[HISS] monoclinic HfO₂, Re_Hf, net spin 1 μB at charge +2 and 2 μB at charge +1 (remark: the host also self-traps holes; from an extrapolated curve; such barriers missed their lab check, and real ones can be far lower): classical capture barrier from the configuration-coordinate curves (hole capture at charge +1) = 0.33 eV
[HISS] Ge, Ag_Ge, net spin 1 μB at charge -2 and 0 μB at charge -3 (remark: such barriers missed their lab check, and real ones can be far lower): classical capture barrier from the configuration-coordinate curves (electron capture at charge -2) = 0.01 eV, Marcus capture barrier (electron capture at charge -2) = 0.00 eV, Marcus capture barrier (hole capture at charge -3) = 1.55 eV
[HISS] diamond cubic Si (space group Fd-3m), Te on Si's site next to a vacancy of Si, net spin 1 μB at charge +1 and 2 μB at charge 0 (remark: the spin is unsure; the carrier changes its orbital on the way; from an extrapolated curve; such barriers missed their lab check, and real ones can be far lower): classical capture barrier from the configuration-coordinate curves (electron capture at charge +1) = 0.31 eV
[DD-r2SCAN] zinc-blende SiGe, Y_Si, an ordered alloy, net spin 0 μB at charge +1 and 1 μB at charge 0 (remark: a lower electronic state was found; one vibration describes it poorly; the carrier changes its orbital on the way; such barriers missed their lab check, and real ones can be far lower): classical capture barrier from the configuration-coordinate curves (hole capture at charge 0) = 0.05 eV
[DD-r2SCAN] 4H-SiC (space group P63mc), P on C's site next to a vacancy of Si, on the hexagonal site of C and the quasi-cubic site of Si, net spin 1 μB at charge -2 and 0 μB at charge -3, in a metastable form at charge -3 (remark: the same atoms are lower as another defect; such barriers missed their lab check, and real ones can be far lower): classical capture barrier from the configuration-coordinate curves (electron capture at charge -2) = 0.03 eV, Marcus capture barrier (electron capture at charge -2) = 0.03 eV
[DFT (r2SCAN)] alpha-quartz SiO2 (space group P3221), B on Si's site next to a vacancy of O, net spin 0 μB at charge +1 and 1 μB at charge 0, in a metastable form at charge 0 (remark: one vibration describes it poorly; from an extrapolated curve; such barriers missed their lab check, and real ones can be far lower): classical capture barrier from the configuration-coordinate curves (electron capture at charge +1) = 0.17 eV, Marcus capture barrier (electron capture at charge +1) = 0.05 eV, Marcus capture barrier (hole capture at charge 0) = 0.10 eV
[DFT (r2SCAN)] monoclinic ZrO2 (space group P21/c), Ge on Zr's site, net spin 1 μB at charge +1 and 0 μB at charge 0 (remark: such barriers missed their lab check, and real ones can be far lower): classical capture barrier from the configuration-coordinate curves (electron capture at charge +1) = 2.02 eV
[DD-r2SCAN] α-Al₂O₃, P_Al, net spin 0 μB at charge 0 and 1 μB at charge -1 (remark: from an extrapolated curve; such barriers missed their lab check, and real ones can be far lower): classical capture barrier from the configuration-coordinate curves (electron capture at charge 0) = 0.10 eV, Marcus capture barrier (electron capture at charge 0) = 0.01 eV